| compound | space group | system | functional | remark | result |
|---|---|---|---|---|---|
| Lu2Au | Pnma | r2SCAN structure, axes b < a < c | PBEsol + Boltzmann transport with a constant relaxation time | the same calculation in r2SCAN missed its lab check on Hall coefficients for a constant mean free path; the mean Hall coefficient's sign depends on the scattering that is assumed | ordinary low-field Hall coefficient R$_H$ for B ∥ a at 295 K (negative for electrons) 12.8 ×10⁻¹⁰ m³/C; 295 K ordinary Hall coeff. (low field, B along b, − for electrons, + for holes) -13.7 ×10⁻¹⁰ m³/C; low-field ordinary Hall coefficient R$_H$ at 295 K for B ∥ c 6.62 ×10⁻¹⁰ m³/C; orientation-averaged normal Hall coefficient at 295 K (low field, negative for n-type conduction) 1.89 ×10⁻¹⁰ m³/C |
| orthorhombic hafnium diphosphide (HfP$_2$) | #62 | r²SCAN meta-GGA geometry, axes labelled c, a, b from longest to shortest | HSE06 + Boltzmann transport with a constant relaxation time | the same calculation in r2SCAN missed its lab check on Hall coefficients for a constant mean free path; the mean Hall coefficient's sign depends on the scattering that is assumed; so anisotropic that a polycrystal's value can lie far from the mean | ordinary low-field Hall coefficient R$_H$ for B ∥ a at 295 K (negative for electrons) 37.1 ×10⁻¹⁰ m³/C; 295 K ordinary Hall coeff. (low field, B along b, − for electrons, + for holes) -18.7 ×10⁻¹⁰ m³/C; low-field ordinary Hall coefficient R$_H$ at 295 K for B ∥ c 13.6 ×10⁻¹⁰ m³/C; orientation-averaged normal Hall coefficient at 295 K (low field, negative for n-type conduction) 10.7 ×10⁻¹⁰ m³/C |
| cubic Li$_2$AuBi | #216 | r²SCAN geometry | PBEsol + Boltzmann transport with a constant relaxation time | the same calculation in r2SCAN missed its lab check on Hall coefficients for a constant mean free path; the lattice has imaginary phonons at 295 K in one or more functionals | ordinary Hall coefficient R$_0$ in the weak-field limit at 295 K (negative for electron-like carriers) -4.56 ×10⁻¹⁰ m³/C |
| hexagonal ScRuSi | - | r²SCAN geometry | PBEsol + Boltzmann transport with a constant relaxation time | the same calculation in r2SCAN missed its lab check on Hall coefficients for a constant mean free path; the mean Hall coefficient's sign depends on the scattering that is assumed; so anisotropic that a polycrystal's value can lie far from the mean | ordinary low-field Hall coefficient R$_H$ for B ∥ a at 295 K (negative for electrons) 6.95 ×10⁻¹⁰ m³/C; low-field ordinary Hall coefficient R$_H$ at 295 K for B ∥ c 5.74 ×10⁻¹⁰ m³/C; orientation-averaged normal Hall coefficient at 295 K (low field, negative for n-type conduction) 6.54 ×10⁻¹⁰ m³/C |
| hexagonal YNiIn | #189 | r²SCAN geometry | LAK + Boltzmann transport with a constant relaxation time | the same calculation in r2SCAN missed its lab check on Hall coefficients for a constant mean free path; so anisotropic that a polycrystal's value can lie far from the mean | ordinary low-field Hall coefficient R$_H$ for B ∥ a at 295 K (negative for electrons) 1.69 ×10⁻¹⁰ m³/C; low-field ordinary Hall coefficient R$_H$ at 295 K for B ∥ c 9.65 ×10⁻¹⁰ m³/C; orientation-averaged normal Hall coefficient at 295 K (low field, negative for n-type conduction) 4.34 ×10⁻¹⁰ m³/C |
| hexagonal InTaS$_2$ | #187 | - | r²SCAN + Boltzmann transport with electron-phonon scattering | this method missed its lab check on Hall coefficients for a constant mean free path; so anisotropic that a polycrystal's value can lie far from the mean | ordinary low-field Hall coefficient R$_H$ for B ∥ a at 295 K (negative for electrons) 5.34 ×10⁻¹⁰ m³/C; low-field ordinary Hall coefficient R$_H$ at 295 K for B ∥ c 1.41 ×10⁻¹⁰ m³/C; orientation-averaged normal Hall coefficient at 295 K (low field, negative for n-type conduction) 4.03 ×10⁻¹⁰ m³/C; phonon-limited Hall mobility at 295 K from direction-averaged transport coefficients 9.3 cm² V⁻¹ s⁻¹ |
| monoclinic Li$_2$Ta$_3$N$_5$ | #12 | r²SCAN geometry, b < c < a setting | r²SCAN + SOC + Boltzmann transport with a constant mean free path | the same calculation in r2SCAN missed its lab check; so anisotropic that a polycrystal's value can lie far from the mean | orientation-averaged normal Hall coefficient at 295 K (low field, negative for n-type conduction) -5.25 ×10⁻¹⁰ m³/C |
| cubic Sc$_3$SnB | #221 | r²SCAN geometry | r²SCAN + SOC + Boltzmann transport with a constant mean free path | the same calculation in r2SCAN missed its lab check; the mean Hall coefficient's sign depends on the scattering that is assumed | ordinary Hall coefficient R$_0$ in the weak-field limit at 295 K (negative for electron-like carriers) 4.10 ×10⁻¹⁰ m³/C |
| Cs5Cd2Tl11 | Amm2 | r2SCAN structure, axes a < c < b | HSE06 + Boltzmann transport with a constant relaxation time | the same calculation in r2SCAN missed its lab check on Hall coefficients for a constant mean free path; so anisotropic that a polycrystal's value can lie far from the mean | ordinary low-field Hall coefficient R$_H$ for B ∥ a at 295 K (negative for electrons) 149 ×10⁻¹⁰ m³/C; 295 K ordinary Hall coeff. (low field, B along b, − for electrons, + for holes) 34.3 ×10⁻¹⁰ m³/C; low-field ordinary Hall coefficient R$_H$ at 295 K for B ∥ c 31.6 ×10⁻¹⁰ m³/C; orientation-averaged normal Hall coefficient at 295 K (low field, negative for n-type conduction) 71.8 ×10⁻¹⁰ m³/C |
| tetragonal Pd$_5$HgP | #123 | r²SCAN geometry | PBEsol + Boltzmann transport with a constant mean free path | the same calculation in r2SCAN missed its lab check; the mean Hall coefficient's sign depends on the scattering that is assumed | ordinary low-field Hall coefficient R$_H$ for B ∥ a at 295 K (negative for electrons) 1.26 ×10⁻¹⁰ m³/C; low-field ordinary Hall coefficient R$_H$ at 295 K for B ∥ c 0.870 ×10⁻¹⁰ m³/C; orientation-averaged normal Hall coefficient at 295 K (low field, negative for n-type conduction) 1.13 ×10⁻¹⁰ m³/C |
| LiAu3Sn4 | P63mc | r2SCAN structure | r²SCAN + Boltzmann transport with a constant mean free path | this method missed its lab check; so anisotropic that a polycrystal's value can lie far from the mean | ordinary low-field Hall coefficient R$_H$ for B ∥ a at 295 K (negative for electrons) 0.628 ×10⁻¹⁰ m³/C; low-field ordinary Hall coefficient R$_H$ at 295 K for B ∥ c 5.51 ×10⁻¹⁰ m³/C; orientation-averaged normal Hall coefficient at 295 K (low field, negative for n-type conduction) 2.25 ×10⁻¹⁰ m³/C |
| L12 MgAg$_3$ | #221 | - | RPBE + Boltzmann transport with electron-phonon scattering | the same calculation in r2SCAN missed its lab check on Hall coefficients for a constant mean free path | ordinary Hall coefficient R$_0$ in the weak-field limit at 295 K (negative for electron-like carriers) -0.619 ×10⁻¹⁰ m³/C; 295 K carrier Hall mobility (phonon scattering only) 19 cm² V⁻¹ s⁻¹ |
| LaPt4In | F-43m | r2SCAN structure | PBEsol + Boltzmann transport with a constant mean free path | the same calculation in r2SCAN missed its lab check; the mean Hall coefficient's sign depends on the scattering that is assumed | ordinary Hall coefficient R$_0$ in the weak-field limit at 295 K (negative for electron-like carriers) -0.540 ×10⁻¹⁰ m³/C |
| C15 RbBi$_2$ | - | r²SCAN geometry | r²SCAN + Boltzmann transport with a constant relaxation time | this method missed its lab check on Hall coefficients for a constant mean free path; without dispersion, so weakly bound layers or chains may lie too far apart | ordinary Hall coefficient R$_0$ in the weak-field limit at 295 K (negative for electron-like carriers) -0.784 ×10⁻¹⁰ m³/C |
| cubic Na$_2$CdPb | #216 | r²SCAN geometry | HSE06 + Boltzmann transport with a constant relaxation time | the same calculation in r2SCAN missed its lab check on Hall coefficients for a constant mean free path | ordinary Hall coefficient R$_0$ in the weak-field limit at 295 K (negative for electron-like carriers) -52.9 ×10⁻¹⁰ m³/C |
| orthorhombic SrAuIn | #62 | r²SCAN meta-GGA geometry, axes labelled c, a, b from longest to shortest | LAK + Boltzmann transport with a constant mean free path | the same calculation in r2SCAN missed its lab check; the mean Hall coefficient's sign depends on the scattering that is assumed | ordinary low-field Hall coefficient R$_H$ for B ∥ a at 295 K (negative for electrons) -1.62 ×10⁻¹⁰ m³/C; 295 K ordinary Hall coeff. (low field, B along b, − for electrons, + for holes) -1.79 ×10⁻¹⁰ m³/C; low-field ordinary Hall coefficient R$_H$ at 295 K for B ∥ c 0.900 ×10⁻¹⁰ m³/C; orientation-averaged normal Hall coefficient at 295 K (low field, negative for n-type conduction) -0.835 ×10⁻¹⁰ m³/C |
| AuCu3-type LuPd$_3$ | - | r²SCAN geometry | LAK + Boltzmann transport with a constant mean free path | the same calculation in r2SCAN missed its lab check | ordinary Hall coefficient R$_0$ in the weak-field limit at 295 K (negative for electron-like carriers) 1.68 ×10⁻¹⁰ m³/C |
| Ni2In3 | P-3m1 | r2SCAN structure | r²SCAN + SOC + Boltzmann transport with a constant mean free path | the same calculation in r2SCAN missed its lab check | ordinary low-field Hall coefficient R$_H$ for B ∥ a at 295 K (negative for electrons) 1.72 ×10⁻¹⁰ m³/C; low-field ordinary Hall coefficient R$_H$ at 295 K for B ∥ c 3.23 ×10⁻¹⁰ m³/C; orientation-averaged normal Hall coefficient at 295 K (low field, negative for n-type conduction) 2.22 ×10⁻¹⁰ m³/C |
| hexagonal Hf$_5$Ge$_3$ | #193 | r²SCAN geometry | PBEsol + Boltzmann transport with a constant relaxation time | the same calculation in r2SCAN missed its lab check on Hall coefficients for a constant mean free path | ordinary low-field Hall coefficient R$_H$ for B ∥ a at 295 K (negative for electrons) -2.10 ×10⁻¹⁰ m³/C; low-field ordinary Hall coefficient R$_H$ at 295 K for B ∥ c 8.99 ×10⁻¹⁰ m³/C; orientation-averaged normal Hall coefficient at 295 K (low field, negative for n-type conduction) 1.60 ×10⁻¹⁰ m³/C |
| orthorhombic NbNiGe | #62 | r²SCAN meta-GGA geometry, axes labelled c, a, b from longest to shortest | LAK + Boltzmann transport with a constant relaxation time | the same calculation in r2SCAN missed its lab check on Hall coefficients for a constant mean free path; so anisotropic that a polycrystal's value can lie far from the mean | ordinary low-field Hall coefficient R$_H$ for B ∥ a at 295 K (negative for electrons) -3.98 ×10⁻¹⁰ m³/C; 295 K ordinary Hall coeff. (low field, B along b, − for electrons, + for holes) 0.032 ×10⁻¹⁰ m³/C; low-field ordinary Hall coefficient R$_H$ at 295 K for B ∥ c -3.97 ×10⁻¹⁰ m³/C; orientation-averaged normal Hall coefficient at 295 K (low field, negative for n-type conduction) -2.64 ×10⁻¹⁰ m³/C |
| Lu5Ge3 | P63/mcm | r2SCAN structure | PBEsol + Boltzmann transport with a constant relaxation time | the same calculation in r2SCAN missed its lab check on Hall coefficients for a constant mean free path | ordinary low-field Hall coefficient R$_H$ for B ∥ a at 295 K (negative for electrons) -18.2 ×10⁻¹⁰ m³/C; low-field ordinary Hall coefficient R$_H$ at 295 K for B ∥ c -32.3 ×10⁻¹⁰ m³/C; orientation-averaged normal Hall coefficient at 295 K (low field, negative for n-type conduction) -22.9 ×10⁻¹⁰ m³/C |
| B2 CaPd | - | r²SCAN geometry | PBEsol + Boltzmann transport with a constant mean free path | the same calculation in r2SCAN missed its lab check | ordinary Hall coefficient R$_0$ in the weak-field limit at 295 K (negative for electron-like carriers) -1.15 ×10⁻¹⁰ m³/C |
| orthorhombic ScNiP | #62 | r²SCAN meta-GGA geometry, axes labelled c, a, b from longest to shortest | r²SCAN + Boltzmann transport with a constant mean free path | this method missed its lab check; its Fermi surface is small, so slight doping could change this greatly; the mean Hall coefficient's sign depends on the scattering that is assumed; the bands' parts of the mean Hall coefficient nearly cancel, so unequal scattering could change even its sign; so anisotropic that a polycrystal's value can lie far from the mean | ordinary low-field Hall coefficient R$_H$ for B ∥ a at 295 K (negative for electrons) -387 ×10⁻¹⁰ m³/C; 295 K ordinary Hall coeff. (low field, B along b, − for electrons, + for holes) 10.2 ×10⁻¹⁰ m³/C; low-field ordinary Hall coefficient R$_H$ at 295 K for B ∥ c 247 ×10⁻¹⁰ m³/C; orientation-averaged normal Hall coefficient at 295 K (low field, negative for n-type conduction) -43.3 ×10⁻¹⁰ m³/C |
| orthorhombic ZrVP | #62 | r²SCAN meta-GGA geometry, axes labelled c, a, b from longest to shortest | r²SCAN + Boltzmann transport with a constant relaxation time | this method missed its lab check on Hall coefficients for a constant mean free path; the mean Hall coefficient's sign depends on the scattering that is assumed | ordinary low-field Hall coefficient R$_H$ for B ∥ a at 295 K (negative for electrons) 2.47 ×10⁻¹⁰ m³/C; 295 K ordinary Hall coeff. (low field, B along b, − for electrons, + for holes) -1.96 ×10⁻¹⁰ m³/C; low-field ordinary Hall coefficient R$_H$ at 295 K for B ∥ c -5.40 ×10⁻¹⁰ m³/C; orientation-averaged normal Hall coefficient at 295 K (low field, negative for n-type conduction) -1.63 ×10⁻¹⁰ m³/C |